α-cristobalite SiO2(101) with 2.4 OSiMe3 and 2.4 OH per nm², etch step (*O)Si(CH3)3 + HCl(g) → (*O)SiCl(CH3)2 + CH4(g) (HCl replacing CH3), 1.63 nm² cell by HSE06-D3(BJ)//r2SCAN+rVV10 (remark: r2SCAN+rVV10 missed its lab check on barriers) => energy barrier from the adsorbed state 1.82 eV, E_TS − E_separated reactants 1.34 eV, E_a,rev (from the adsorbed products) 2.74 eV, overall energy barrier, desorption included (largest energy rise from any state to any later state) 1.82 eV
initially bare GaN(10-10) surface at HF coverage of 9.1 nm⁻², removal of one surface atom as GaF3(g), cell area 0.99 nm² by rev-vdW-DF2//r2SCAN+rVV10 (remark: not checked against measurements; a rebuilt layer, which a real surface needn't reach; an upper bound) => energy cost of removal at the easiest site found, with any ligands abstracted from the surface 3.09 eV
zincblende SiGe, phosphorus–phosphorus defect pair (P_Ge–P_Si), an ordered alloy, charge 0, atom: Si with 1 P at 2.26 Å and 3 Ge at 2.38 to 2.42 Å, 2.3 Å from the defect by r2SCAN ΔSCF (remark: such values missed their lab check; one k-point can split like atoms by about 0.3 eV; the frozen core may make Si's shifts 10 to 20% too large) => Si 2p binding energy shift with respect to the pristine bulk 0.32 eV, initial-state term of ΔE_B(Si 2p) (defective minus perfect crystal) 0.28 eV, final-state term of the Si 2p CLS (referenced to the defect-free bulk) 0.04 eV
clean TiN(100), reaction RuCp2 → C10H9Ru* + H* (by C-H scission, on the surface's metal atoms; RuCp2 = bis(cyclopentadienyl)ruthenium) at a full inhibitor layer of 3-hexyne (bound by hexyne → C6H9* + ½ H2; 2.8 per nm²), supercell area of 1.78 nm² by r2SCAN+rVV10 (remark: an unconfirmed saddle) => Bader charge of the reacting C atom at the transition state -0.38 e, Bader charge of the reacting H atom at the transition state -0.20 e
the reaction SiClOCH(CH3)2* → CH3CH(CH3)O* + SiCl* on Si-terminated C54-TiSi2(111) by harmonic transition-state theory on r2SCAN+rVV10//rev-vdW-DF2 (remark: the same calculation in rev-vdW-DF2 missed its lab check on barriers) => log10 of the forward rate coefficient in s⁻¹ at 200 °C 3.7, log10 of the forward rate coefficient in s⁻¹ at 300 °C 5.1, log10 of the forward rate coefficient in s⁻¹ at 400 °C 6.1, log10 of the reverse rate coefficient in s⁻¹ per surface site at 300 °C, for unit coverages of the reacting species 7.8
gaseous SbH2Cl, name: chlorodihydridoantimony by binary-encounter-Bethe (BEB) theory on Hartree-Fock orbitals with an ωB97M-V threshold (remark: not checked against measurements) => total electron-impact ionization cross section at 10 eV 0.00859 Å², total electron-impact ionization cross section at 12 eV 0.424 Å², total electron-impact ionization cross section at 15 eV 1.71 Å², total electron-impact ionization cross section at 20 eV 3.95 Å², total electron-impact ionization cross section at 30 eV 6.67 Å², total electron-impact ionization cross section at 50 eV 8.41 Å²
Ge (germanium) [Fd-3m], N on an interstitial site at the Shockley partial with a 30° angle between Burgers vector and dislocation line, Burgers vector 1/6⟨112⟩, line along ⟨110⟩, glide plane (111), core structure: glide set, with its core atoms paired along the line, one defect per 16.1 Å of line by DFT (r2SCAN) (remark: this method missed its lab check in Si) => E_b to the dislocation (E_b > 0 attractive), E_F − E_VBM = 0.09 eV 1.56 eV, E_b to the dislocation (E_b > 0 attractive), E_F − E_VBM = 0.23 eV 1.59 eV
bare Mo(110), reaction InMe3 → InMe2* + Me* (InMe3 = trimethylindium) at a full inhibitor layer of butanethiol (bound by BuSH → C4H9S* + ½ H2; 5.9 per nm²), less one molecule per cell,, 1.54 nm² cell, gas at 10 Pa by transition-state theory on r2SCAN+rVV10 (remark: not checked against measurements; from a constrained structure, not a true saddle; other bonds change too; the inhibitors move aside, over an unknown barrier; the top may be a constrained point on the way into the layer; with estimated vibrations) => base-10 logarithm of the per-site net rate in s⁻¹ at 150 °C, assuming no competing reactions -4.5, base-10 logarithm of the per-site net rate in s⁻¹ at 250 °C, assuming no competing reactions -3.9, base-10 logarithm of the per-site net rate in s⁻¹ at 350 °C, assuming no competing reactions -3.5
amorphous InGaZnO4 (cooled at 3 K/ps), O atom (bonded to 2 In and 1 Zn; 3.70 Å from the defect) at an O vacancy (charge 0; the missing O was bonded to 2 In and 1 Ga; nearest metals Ga at 1.6 Å, In at 1.8 Å, In at 2.4 Å, Ga at 3.3 Å and Zn at 3.4 Å) by LAK on r2SCAN geometries (remark: such values missed their lab check; a learned potential made the glass) => nuclear quadrupole coupling constant C_Q of ¹⁷O 4.34 MHz
NiAl(110) slab with one H atom substituted at the Ni site 2.1 Å below its Al/Ni-terminated surface, H sits at the side of the vacancy, whose formation is included by rev-vdW-DF2 => Δz of H from the topmost clean-surface atoms (positive outward) -1.23 angstrom, off-centre displacement of the hydrogen atom 1.22 angstrom, H–Ni nearest-neighbour distance 1.56 angstrom, Bader net atomic charge Q(H) -0.58 e, max. host atom displacement 0.07 angstrom
amorphous Al2O3 with 7.2×10¹⁴ OH/cm², MoO2Cl2 adsorbed on a full inhibitor layer of benzotriazole (bound by benzotriazole + OH* → C6H4N3* + H2O; 3.6 per nm²), less one molecule per cell,, supercell area of 1.11 nm² by transition-state theory on HSE06-D3(BJ)//r2SCAN+rVV10 (remark: not checked against measurements; one patch of a glass that a learned potential made; the slab has a lower form; with estimated vibrations) => activation energy of non-dissociative desorption at 400 °C (Arrhenius) 1.33 eV, common logarithm of k_des in s⁻¹ for the molecularly adsorbed species leaving intact at 250 °C 5.5, common logarithm of k_des in s⁻¹ for the molecularly adsorbed species leaving intact at 400 °C 8.4, common logarithm of k_des in s⁻¹ for the molecularly adsorbed species leaving intact at 550 °C 10.2
Ru (ruthenium) [P63/mmc], vacancy-mediated ruthenium self-diffusion, diffusion of a constituent element by RPBE on r2SCAN geometries (remark: not checked against measurements) => activation energy for migration in three dimensions 2.15 eV
gaseous CF2ClI, name: chlorodifluoroiodomethane by ωB97M-V without VV10//ωB97X-D3(BJ) (remark: not checked against measurements) => electronic contribution to the mean static polarizability 9.52 Å^3
an isolated pair of neutral Ga and Kr atoms, lowest electronic state found, head-on collision, by centre-of-mass energy by scalar-relativistic r2SCAN (remark: not checked against measurements) => turning-point distance for a collision energy of 1 eV 2.331 angstrom, turning-point distance for a collision energy of 3 eV 2.016 angstrom, turning-point distance for a collision energy of 10 eV 1.671 angstrom, turning-point distance for a collision energy of 30 eV 1.372 angstrom, turning-point distance for a collision energy of 100 eV 1.061 angstrom, turning-point distance for a collision energy of 300 eV 0.818 angstrom
β-Si3N4(0001) with 6.0 NH2 and 6.0 NH per nm², band of the skeletal bend at C bonded to three C and Hf (mixed with the C-C stretch of CH3 bonded to C; skeletal bend at CH bonded to two C and Hf; the higher in wavenumber of 2 such; 4 modes per cell) at the reacting site after the step N-H* + Hf(MeCp)2Me(OMe) → N-Hf(MeCp)2(OMe)* + CH4, 1.5 nm² cell by DFT (PBEsol) (remark: such values missed their lab check in r2SCAN+rVV10; the product may have lower forms; less sure, as it couples to atoms that were held) => harmonic vibrational frequency (intensity-weighted average) 618 cm^-1
gaseous SiMe(OEt), name: ethoxo(methyl)silicon by CCSD(T)//ωB97X-D3(BJ) (remark: not checked against measurements) => first vertical ionization energy 8.36 eV, adiabatic ionisation energy 7.89 eV
Cu3Ba2P4 [Ibam], after r2SCAN structural relaxation, unit cell with c < a < b by r2SCAN + spin-orbit coupling + Boltzmann transport with a constant mean free path (remark: the same calculation in r2SCAN missed its lab check) => 295 K Hall concentration (unsigned, from the mean Hall coefficient) 0.637 ×10²² cm⁻³, ratio of Hall mobility to mean free path (in nm) at 295 K 3.34 cm²/(V s)
SiMe3(NMe2) adsorbed on Si(100)-(2×1), with one OH and one H on each dimer, and every OH on the same side of the row, coverage 0.85 per nm², intact by r2SCAN+rVV10 => shortest O-H···N hydrogen bond length, from surface H to acceptor N 1.60 angstrom, largest adsorption-induced change in Si-N bond length 0.039 angstrom, largest adsorption-induced change in Si-C bond length -0.019 angstrom, largest adsorption-induced change in C-N bond length 0.016 angstrom
polar Pca2₁ Hf0.5Zr0.5O2 containing Gd on 12.5% of cation sites together with compensating O-site vacancies on 3.12% of O sites, (001)-oriented film, ε = +2% (biaxial), one Hf14Zr14Gd4O62 special quasirandom structure, monodomain, x1 along the long cell axis, x3 along P referenced to fluorite by DFT (PBEsol) (remark: not checked against measurements) => piezoelectric constant e33 -1.67 C/m2, piezoelectric constant e31 -2.14 C/m2, piezoelectric constant e32 -1.62 C/m2, piezoelectric constant e15 -0.30 C/m2, piezoelectric constant e24 0.48 C/m2
monoclinic HfO2 [P21/c], interstitial Ir, net spin 0 μB at charge +3 and 1 μB at charge +2 by DFT (r2SCAN) (remark: a lower electronic state was found; such values missed their lab check) => relaxation energy in charge state +3, from the equilibrium geometry of charge state +2 1.60 eV, Huang–Rhys factor for lattice relaxation after the charge-state change +2 → +3, evaluated in charge state +3 40, effective phonon energy ħΩ in charge state +3, along the +3/+2 configuration coordinate 35 meV, relaxation energy in charge state +2, from the equilibrium geometry of charge state +3 2.36 eV, Huang–Rhys factor for lattice relaxation after the charge-state change +3 → +2, evaluated in charge state +2 60, effective phonon energy ħΩ in charge state +2, along the +3/+2 configuration coordinate 37 meV
gas-phase dissociative ionization e⁻ + Si(OMe)2 → Si(OMe) + OCH3⁺ (rearranged) + 2 e⁻ by CCSD(T)//ωB97X-D3(BJ) (remark: not checked against measurements) => 0 K thermochemical limit for the reaction 11.97 eV
HfZrO4 (HZO) [Pc], rhodium incorporated on the hafnium sublattice, ordered alloy, lowest-energy configuration for each charge state by DD-r2SCAN (remark: not checked against measurements) => minimum eigenvalue of the elastic dipole tensor P(q = -1), electron chemical potential at the VBM (positive for a defect that expands the host) -1.8 eV, intermediate principal double-force moment of the defect (elastic dipole, positive = expansive), charge -1, Fermi level at the top of the valence band -0.2 eV, largest principal value of the elastic dipole tensor in charge state -1 with the Fermi level at the VBM (positive for lattice expansion) 6.5 eV
gaseous ScCl3(PH3), name: trichloro(phosphine)scandium by binary-encounter-Bethe (BEB) theory on Hartree-Fock orbitals with an ωB97M-V threshold (remark: not checked against measurements; Hartree-Fock's electronic state may differ from DFT's) => total electron-impact ionization cross section at 12 eV 0.112 Å², total electron-impact ionization cross section at 15 eV 2.16 Å², total electron-impact ionization cross section at 20 eV 6.46 Å², total electron-impact ionization cross section at 30 eV 11.9 Å², total electron-impact ionization cross section at 50 eV 16.0 Å², total electron-impact ionization cross section at 70 eV 16.7 Å²
R-stacked MoSe2(top)/WSe2(bottom) bilayer in the AbA CaC registry, bottom-up stacking notation, uppercase anions, strained into a commensurate 1×1 cell by r2SCAN+rVV10 (remark: not checked against measurements) => relative energy with respect to AbA BcB stacking 1.05 meV per unit cell, interlayer spacing d (between the facing atomic planes) 3.271 angstrom, electrostatic potential of the top vacuum region relative to the bottom one 12.6 mV, interlayer shear mode (SM) frequency for rigid layers 15.0 cm^-1, interlayer breathing mode of rigid layers 26.7 cm^-1, bottom-to-top interlayer electron transfer Δn -0.38 ×10¹² cm⁻²
near-interfacial V_O in an amorphous ZrO2/Al2O3 bilayer, both layers amorphous, site in the amorphous Al2O3 film, 0.1 Å off interface 1, bonds to 1 aluminum and 2 zirconium by hybrid DFT (HSE06) (remark: one site in one model; the glass itself may hold the carrier; the defect moves or rebonds away from this site; this method missed its lab check; includes rebonding) => 1D configuration coordinate offset ΔQ, charge states +1/-1 10.7 amu^½ Å
AlMe2Cl adsorbed on hydroxylated β-Ga2O3(010), with 5.8 terminal OH and 5.8 bridging OH per nm², molecularly adsorbed at 0.73 per nm² by r2SCAN+rVV10 (remark: not checked against measurements) => E_ads (vs. ½ [AlMe2Cl]2) -1.32 eV
gas-phase reaction SiH3(NsBu2) + HF → SiH2F(NsBu2) + H2 by CCSD(T)//PBE0-D3(BJ) (remark: not checked against measurements; the barrier from the reactants' complex may be much higher) => apparent enthalpy barrier of the single step at 298 K, relative to infinitely separated reactants 118.0 kJ/mol
GaMe3 adsorbed on bare cubic TaN(100), distorted, molecularly adsorbed at 0.65 per nm² by RPA@PBEsol//r2SCAN+rVV10 (remark: not checked against measurements; the thin slab distorts; the surface is metastable, as it has a lower form) => adsorbate binding energy E_b (more negative = stronger binding) -1.38 eV
hydroxylated monoclinic ZrO2(-111), with 4.5 bridging OH per nm², reaction O-H* + MoCp2H2 → O-MoH2(C5H5)* + CpH (MoCp2H2 = bis(cyclopentadienyl)dihydridomolybdenum), 1.33 nm² cell by r2SCAN+rVV10 (remark: this method missed its lab check on barriers) => energy of the transition state with respect to the separated reactants 0.55 eV
the reaction NH* → H* + N* on Rh(111) precovered with 13.9 F per nm², 1.01 nm² cell by harmonic transition-state theory on optB88-vdW//rev-vdW-DF2 (remark: the same calculation in rev-vdW-DF2 missed its lab check on clean surfaces' barriers; an adsorbed atom has sunk below the surface) => log10 of the reverse rate coefficient in s⁻¹ per surface site at 300 °C, for unit coverages of the reacting species 6.5
rutile TiO2 with 2 Ti replaced by Ga and 1 oxygen vacancy in a supercell of 8 formula units, +2% biaxially strained (110) film, most favorable arrangement found, P1 structure, a ≤ b in the ideal rutile setting by DFT-LDA (remark: not checked against measurements; for one orientation of the dopants) => lattice constant a 4.561 angstrom, lattice parameter b 4.568 angstrom, unit cell parameter c 3.005 angstrom, V per formula unit 31.30 Å^3, largest absolute difference between a cell angle and 90° 0.2 degrees
gaseous Zr(OEt), name: ethoxozirconium by ωB97X-D3(BJ) => zero-point vibrational energy (ZPVE) 1.914 eV